Calculated properties

## calcium–tin neutral-atom pair in isolation, lowest electronic state found, classical scattering by the repulsive part of the potential, by centre-of-mass energy
scalar-relativistic Hartree-Fock results
remark: not checked against measurements
cross section for momentum transfer at an energy of 100 eV: 4.86 Å²
cross section for momentum transfer at an energy of 300 eV: 2.80 Å²
cross section for momentum transfer at an energy of 1000 eV: 1.43 Å²
cross section for momentum transfer at an energy of 3000 eV: 0.710 Å²